DFT-r2SCAN gives HgSi2O4 (R-3m, No. 166) a least vertical distance from the holes' band to the next, near its edge of 3.00 eV and an electrons' least distance to the next band, among the states near their edge of 1.64 eV.